Simulation summary

We ran PBEsol0 on CdZnO2 in P3m1 and found that its computed smallest direct gap is 2.069 eV.